Calculated properties

Crystal & Symmetry & Functional & Result \\
\hline
Cs2 Hg1 O2 & I4/mmm & r2SCAN+rVV10 & magnetic moment per atom 0.0 μB/atom \\
Re47Sn & P-62m & r2SCAN & formation energy from the elements 0.0 eV/atom \\